Calculated properties

Si: the Si(001) surface with 2 P and 4 H added, structure 885ca4 by PBEsol → E − E_initial -0.54 eV